DFT results

CsSc6Te8 in Pmma; r²SCAN; surface energy of the most stable facet and termination: 0.16 J m⁻²; work function of the most stable termination of the lowest-energy surface: 1.21 eV
Li3Au2Ge2 in R-3m, (0001) surface; RPBE; DFT-RPBE adsorption energy E_ads of H: 0.50 eV; DFT-RPBE adsorption energy E_ads of Cl: -1.53 eV; ΔE_H* − ΔE_Cl* (RPBE): 2.02 eV